Simulation summary

When Pb₂TiSnO₆ (space group Pmm2) (on the lattice of Ba2TiSnO6) is calculated with HSE06, the calculated minimum direct band gap is 3.314 eV.